r2SCAN+rVV10 run on AgCuCdSiTe4 (I-4) finished: mass density = 5.84 g/cc, energy relative to competing phases = 11 meV per atom, cohesive energy of the solid = 3.11 eV per atom
r2SCAN run on SrLaCuS3 (Cmcm) finished: mass density = 4.49 g/cc, energy relative to competing phases = 33 meV per atom, cohesive energy of the solid = 5.03 eV per atom
r2SCAN run on Cu2GeS3 (Imm2, No. 44) finished: mass density = 4.47 g/cc, energy relative to competing phases = 11 meV per atom, cohesive energy of the solid = 3.83 eV per atom, DOS at the Fermi level = 0.04 per eV per atom [measured: Cu2GeS3 (high-temperature, F-43m): density 4.45 g/cm³]
r2SCAN run on NiPd5 intermetallic (P4/mmm, No. 123) finished: mass density = 11.44 g/cc, energy relative to competing phases = 2 meV per atom, cohesive energy of the solid = 4.21 eV per atom, DOS at the Fermi level = 1.12 per eV per atom
r2SCAN run on palladium germanide (Pd25Ge9) (P-3, No. 147) finished: mass density = 10.88 g/cc, energy relative to competing phases = 15 meV per atom, cohesive energy of the solid = 4.48 eV per atom, DOS at the Fermi level = 0.38 per eV per atom
r2SCAN run on Sm2Ru5Ga9 intermetallic (I4/mmm, No. 139) finished: mass density = 9.28 g/cc, energy relative to competing phases = -23 meV per atom, DOS at the Fermi level = 0.20 per eV per atom
r2SCAN run on As (Fm-3m, No. 225), spin-unpolarized finished: mass density = 6.52 g/cc, cohesive energy of the solid = 2.11 eV per atom, DOS at the Fermi level = 0.568 per eV per atom [measured: As (R-3m): cohesive energy 302.5 kJ/mol; As (phase not stated): density 5.72 g/cm³ (293 K, one allotrope, not named)]
r2SCAN run on Ba3(BO3)P (P6_3/mmc, No. 194) finished: mass density = 4.65 g/cc, energy relative to competing phases = -34 meV per atom, cohesive energy of the solid = 5.51 eV per atom